CsLiPtCl6 (space group P312, no. 149); r²SCAN+rVV10; calculated least direct gap with spin-orbit coupling: 2.29 eV